TaSbNbAsO10 in Amm2; PBE; frequency of the highest optical mode at Γ in the computed cell: 943.6 1/cm
rock-salt barium telluride in #225, (110) surface plane, 19.7 Å film; HSEsol; calculated minimum direct energy gap: 1.904 eV
Hf2Zr3Al in R32, Nb substituting for Hf, 1 in 8; PBEsol; unit-cell parameter a: 5.412 angstrom; c: 14.80 angstrom; mean distance between the dopant and its 12 nearest neighbours: 3.084 angstrom; relative change in volume per atom: -0.909 %
Co1 Cu2 in #139; PET-OMat-S (machine-learned potential); bulk modulus B: 160 GPa
Al3 Cu1 in #12; RPBE; DOS near E<sub>F</sub> (about ±0.4 eV): 0.336 states/eV per atom
C2 Si1 W1 in #156, (11-20) surface plane, 7.7 Å film; PBE; DOS near E<sub>F</sub> (about ±0.2 eV): 0.347 states/eV per atom
HfCl<sub>4</sub> (hafnium tetrachloride) in #2, neutral chlorine vacancy defect (1-fold site), 30-atom cell, Cl-rich; r2SCAN+rVV10 (remark: doubtful: it includes the strain energy of another functional's geometry); E<sub>f</sub>: 3.95 eV
Ag1 Au1 K4 Sb2 in #12; PBE (remark: doubtful); average ε<sub>∞</sub>: 7.542; n<sub>∞</sub> (orientational average): 2.746
Bi3 Sb1 Se1 Te5 in #1, titanium replacing bismuth (next to 1 Se and 5 Te), 1 in 9; r2SCAN+rVV10; total magnetic moment per cell: 1 μB; largest local spin magnetic moment μ<sub>spin</sub>: 0.797 μB
KMo2AgC2 in P-6m2; PBE; DOS near E<sub>F</sub> (about ±0.4 eV): 0.692 states/eV per atom
Al2 As3 Ga1, (100)-cut slab, about 8 Å thick ({110} on the underlying cubic axes), with P for the outermost As; PBEsol; electron affinity: 4.11 eV
Hf1 Nb1 O9 Sr3 Ta1 in #38; r2SCAN; calculated VBM–CBM gap: 0.00 eV